Computed values

Ti3Al5 [P4/mmm], spin-paired calculation; r2SCAN; mass density: 3.64 g/cm³; cohesion energy: 4.40 eV per atom; electronic DOS g(E_F): 0.592 per eV per atom
ordered K0.5Na0.5S [P-62m]; r2SCAN+rVV10; mass density: 2.01 g/cm³; energy relative to the most stable decomposition products: 46 meV per atom; cohesion energy: 3.09 eV per atom